Within DFT (r2SCAN), monoclinic B2F10HNd (#11) is found to have a ΔHf of -3.27 eV per atom.
Within DFT (r2SCAN), rhombohedral Al2BaCu (#160) is found to have a ΔHf of -0.25 eV per atom.
Within DFT (r2SCAN), tetragonal LaNi4Si2 (#140) is found to have a ΔHf of -0.57 eV per atom.
monoclinic CuPt6Zn3 (#11) was studied in DFT (r2SCAN), where its ΔHf equals -0.38 eV per atom.
CaLaPd2Al4 (Amm2) was studied in DFT (r2SCAN), where its ΔHf equals -0.73 eV per atom.
monoclinic Hf3Ni2Zr2 (#12) was studied in DFT (r2SCAN), where its ΔHf equals -0.27 eV per atom.
orthorhombic CoCuHfZr (#38) was studied in DFT (r2SCAN), where its ΔHf equals -0.21 eV per atom.
tetragonal BiHSr2 (#129) was studied in r2SCAN+rVV10, where its ΔHf equals -1.01 eV per atom.